Within r2SCAN+rVV10, a surface O atom (bonded to 2 Al, and to Si of the adsorbate; 0.2 Å above the adsorbate-free surface's top heavy atom; one of 3 alike) beside reacted SiH2I2 (split into SiH (on O), H (on Al) and 2 × I (on Al)) on clean α-Al2O3(0001) (areal coverage of 0.73 per square nanometer) (remark: other products may be lower) is found to have a smallest bonded O–Al distance of 1.86 Å, a longest O-Al bond distance of 1.89 Å and an O–Si(ads) bond length of 1.65 Å.